Calculated properties

[hybrid DFT (HSE06)] ZrTi3Si4 (space group Pm): D(E) averaged from about 0.2 eV below to about 0.2 eV above EF = 0.201 states/eV per atom
[r2SCAN+SOC] Ti₆AuAs₂ (space group P-62m): D(E) averaged from about 0.2 eV below to about 0.2 eV above EF = 0.648 states/eV per atom